Computed values

Within DFT-PBEsol, NiPd (R$\bar{3}$m) is found to have a net magnetic moment μ of 0.54 μB/atom.
Within DFT-PBE, a sheet of VSnSe4 (P2/m) (2 layers) (remark: doubtful) is found to have a net magnetic moment μ of 0.15 μB/atom.
Within DFT-PBEsol, Fe$_{9}$MnN$_{3}$Ti$_{2}$ (P$\bar{3}$m1) (remark: doubtful) is found to have a net magnetic moment μ of 0.52 μB/atom.
Within DFT-r2SCAN, the (110) facet of zincblende GdO (slab thickness = 5.7 Å) (remark: not the ground state) is found to have a net magnetic moment μ of 3.67 μB/atom.
An atomically thin sheet of BiBr$_{2}$CrS$_{2}$ (Pmm2) (number of layers: 2) was studied in vdW-DF2, where its net magnetic moment μ equals 0.50 μB/atom.
Br$_{6}$IrTi (C2/c) was studied in DFT (LDA), where its net magnetic moment μ equals 0.12 μB/atom.
Br$_{3}$CsTi (P6$_{3}$/mmc) was studied in DFT (LDA), where its net magnetic moment μ equals 0.26 μB/atom.
L12 Pt3Mn (Pm-3m) was studied in WC, where its net magnetic moment μ equals 1.06 μB/atom. Experiment gives it a saturation moment per atom of 1.01 μB (Cu3Au type, 0 K, ordered state).
Within DFT-PBEsol, Eu2SeS (P4/mmm) is found to have a net magnetic moment μ of 3.46 μB/atom.
Within PBE+D2, a sheet of NiGa2S4 (P-3m1) (2 layers) (remark: not the ground state) is found to have a net magnetic moment μ of 0.05 μB/atom.
A thin film exposing the (111) face of FeNi$_{3}$ (thickness: approx. 8 Å) was studied in DFT-r2SCAN, where its net magnetic moment μ equals 1.30 μB/atom.
The (101) facet of As$_{2}$Co$_{2}$Sr (I4/mmm) (slab thickness = 3.8 Å) was studied in AM05, where its net magnetic moment μ equals 0.36 μB/atom.
Within DFT-PBEsol, MnS$_{2}$ (Pa$\bar{3}$) is found to have a net magnetic moment μ of 0.33 μB/atom.
Within DFT-r2SCAN, Mn$_{2}$P$_{2}$PtRu (Pmn2$_{1}$) is found to have a net magnetic moment μ of 1.07 μB/atom.
The (010) facet of O$_{4}$RuTi (Cmmm) (slab thickness = 10.0 Å) was studied in DFT (LDA), where its net magnetic moment μ equals 0.14 μB/atom.
An atomically thin sheet of FeI$_{2}$ (P$\bar{3}$m1) (number of layers: 3) was studied in rev-vdW-DF2 (remark: not the ground state), where its net magnetic moment μ equals 1.33 μB/atom.
Within DFT-PBE, PtNi5 (Cmmm) is found to have a net magnetic moment μ of 0.60 μB/atom.
Co (Fm-3m) was studied in DFT-PBEsol, where its net magnetic moment μ equals 1.64 μB/atom. In experiments on Co (Fm-3m), the saturation moment per atom is 1.7 μB (fcc, approximate value).
Within vdW-DF-C09, a sheet of 1T-CrTe2 (P-3m1) (3 layers) is found to have a net magnetic moment μ of 0.81 μB/atom.
An atomically thin sheet of BrINi (R3m) (layer count 1) was studied in rev-vdW-DF2, where its net magnetic moment μ equals 0.67 μB/atom.
HoN (Fm$\bar{3}$m) was studied in HSEsol (remark: not the ground state), where its net magnetic moment μ equals 2.00 μB/atom. In the lab, it shows a saturation moment per atom of 4.6 μB (0 K).
Within DFT-PBE, the (001) surface of MnFe2CoNi2 (P2/m) (6.1 Å film) is found to have a net magnetic moment μ of 2.05 μB/atom.
Within DFT-PBEsol, Bi$_{4}$CoMn (P2/m) is found to have a net magnetic moment μ of 0.45 μB/atom.
CoHfNiSi$_{2}$ (I$\bar{4}$m2) was studied in DFT-PBE, where its net magnetic moment μ equals 0.13 μB/atom.